| crystal | symmetry | case | functional | remark | electron affinity [eV] |
|---|---|---|---|---|---|
| Ag2CrGaF8(010) slab | Cmmm | d_slab = 3.8 Å | PBEsol | - | 4.64 |
| CdZn4S2Se3 | R3m | (11-20) surface, 4.0 Å film | HSE06 | - | 3.16 |
| Pb5S3Se2 | I4/mmm | (110) surface, 12.0 Å film | r2SCAN+rVV10 | - | 3.07 |
| LiAlSe2(010) slab | Pna21 | d_slab = 12.4 Å | MGGAC | - | 2.88 |
| Cs2KI3 | - | thin film exposing the (11-20) face, slab thickness ca. 10 Å, Miller indices {110} in the underlying cubic lattice, Tl substitution at the outermost Cs positions | r²SCAN | - | 2.28 |
| NaAuO2(100) slab | Cmcm | d_slab = 7.2 Å | r2SCAN+D4 | - | 3.59 |
| CdI2 | - | S substituting for I in a sheet, 1 in 24 | r²SCAN | - | 6.08 |
| Bi2S2Se | R-3m | sheet, 2 layers | PBEsol+D3(BJ) | - | 5.20 |
| ordered Mg0.5Cd0.5S(010) slab | Pna21 | d_slab = 4.1 Å | EV93 | - | 2.96 |
| MgSnZn2O4(010) slab | Cm | d_slab = 5.0 Å | r²SCAN | - | 2.47 |
| In2Ga2Se3Te | Pm | sheet, 1 layer | HSE06+D3 | doubtful | 4.14 |
| RbBeCl3 | Cmc21 | (010) surface, 6.9 Å film | LDA | - | 1.88 |
| BeZn2Te3 | Imm2 | (100) surface, 8.4 Å film | HSE12 | - | 2.84 |
| MgCd2Cl6 | - | neutral Cl vacancy (next to 1 Cd and 2 Mg) in a sheet, 27-atom cell | MS1 | doubtful | 4.25 |
| InNbO4(110) slab | C2/m | d_slab = 11.1 Å | PBEsol | - | 3.72 |
| Sr3Bi2(10-11) slab | R-3c | d_slab = 10.4 Å | r²SCAN | - | 2.60 |
| Zn3S2Se(11-20) slab | P3m1 | d_slab = 5.8 Å | TPSS | - | 3.46 |
| HgTeCl | P-1 | sheet, 4 layers | rVV10 | - | 4.96 |
| HfS2Br2 | - | sheet | r²SCAN | - | 4.22 |
| CuGeO3 | - | 2D form | r2SCAN+rVV10 | - | 5.66 |
| Rb2NaMnO4 | P21/m | (010) surface, 11.9 Å film | r2SCAN+rVV10 | - | 2.16 |
| GaAl3P3As | P3m1 | (11-20) surface, 3.9 Å film | HSE06 | - | 3.51 |
| Ge3Si2C(11-20) slab | P3m1 | d_slab = 7.3 Å | r²SCAN | - | 4.72 |
| ordered WSe1.5Te0.5 | - | point defect S_Se (site 1 of 3) in a sheet, with 5.56% sulfur | mBEEF | doubtful | 5.30 |